The (100) surface of Cd3SSeTe in Imm2 (6.6 Å film) was studied in PBEsol+D3(BJ), where its ionization potential equals 5.43 eV.